First-principles data

crystal, case, theory, remark, mean ICOHP of the intact back bonds to P before the modification (surface In bonded to 1 Br of the added atoms) [eV], mean ICOHP of the intact back bonds to P after the modification (surface In bonded to 1 Br of the added atoms) [eV]
Br/InP(110) with 16.3 Br atoms nm⁻² adsorbed on the originally clean surface, 1.47 nm² cell, r2SCAN+rVV10, "a lower structure may exist; a rebuilt layer, which a real surface needn't reach; from a provisional projection", -4.34, -4.08